Computed values

[transition-state theory on RPBE//r2SCAN+rVV10] OH-terminated α-cristobalite SiO2(101), 4.9 single SiOH/nm², reaction O-AlMe2* + O3 → O-AlMe(OOOMe)* (oxidant's insertion; following O-H* + AlMe3 → O-AlMe2* + CH4; the grafted Al is bonded to one O and one OH of the surface), cell cross-section 1.63 nm² parallel to the surface (remark: not checked against measurements; a barrierless path may exist; a lower path may exist; one determinant describes ozone poorly; the surface has already gained unpaired spins): log10 of the surface reaction rate constant in s⁻¹, starting from the adsorbed state, at 100 °C = 10.3, log10 of the surface reaction rate constant in s⁻¹, starting from the adsorbed state, at 200 °C = 10.7, log10 of the surface reaction rate constant in s⁻¹, starting from the adsorbed state, at 300 °C = 10.9, log10 of the surface reaction rate constant in s⁻¹, starting from the adsorbed state, at 400 °C = 11.0
[transition-state theory on r2SCAN+rVV10] α-Al2O3(0001) bearing 5.1 terminal OH and 5.1 bridging OH per nm² (hydroxylated), reaction O-H* + InMe3 → O-InMe2* + CH4 (first ligand exchange), calculated in a cell of 1.37 square nanometers (remark: this method missed its lab check on barriers): base-10 logarithm of the forward reaction rate constant (s⁻¹) from the adsorbed complex at 400 °C = 9.3
[transition-state theory on rev-vdW-DF2//r2SCAN+rVV10] NH2/NH-terminated β-Si3N4(0001) (6.0 and 6.0 nm⁻², respectively), reaction N-H* + SiH3Cl → N-SiH3* + HCl (first ligand exchange), calculated in a cell of 1.50 square nanometers (remark: r2SCAN+rVV10 missed its lab check on barriers; the products lie above the transition state): log₁₀(k / s⁻¹), barrier crossed from an intermediate, 300 °C = 9.0, log₁₀(k / s⁻¹), barrier crossed from an intermediate, 400 °C = 9.5
[transition-state theory on r2SCAN+rVV10] Ge(100)-(2×1):Br with one Br per dimer atom, etch step (*Ge)GeBr3 + HBr(g) → *GeH + GeBr4(g) (HBr breaking the last Ge-Ge back bond; once the site has reacted with 2 Br2), computational cell spanning 1.28 nm² in the surface plane (remark: this method missed its lab check on barriers; a barrierless path may exist; a higher saddle may lie on the way; includes the strain of a crowded layer; other bonds change too; the saddle covers only a later part of the step): log₁₀ k at 25 °C (barrier crossing from the start of the path, k in s⁻¹) = -0.5, log₁₀ k at 250 °C (barrier crossing from the start of the path, k in s⁻¹) = 4.4, log₁₀ k at 600 °C (barrier crossing from the start of the path, k in s⁻¹) = 7.1
[transition-state theory on rev-vdW-DF2//r2SCAN+rVV10] Si(100)-(2×1):H (one H per dimer atom), reaction Si-H* + Ti(C5Me5)(OMe)3 → Si-Ti(C5Me5)(OMe)2* + MeOH (ligand exchange on a hydrogen-ended surface), calculated in a cell of 1.18 square nanometers (remark: not checked against measurements; the products lie above the transition state; the saddle may be that of another motion): base-10 logarithm of the forward reaction rate constant (s⁻¹) from the adsorbed complex at 100 °C = -3.7, base-10 logarithm of the forward reaction rate constant (s⁻¹) from the adsorbed complex at 200 °C = -0.2, base-10 logarithm of the forward reaction rate constant (s⁻¹) from the adsorbed complex at 300 °C = 2.1, base-10 logarithm of the forward reaction rate constant (s⁻¹) from the adsorbed complex at 400 °C = 3.6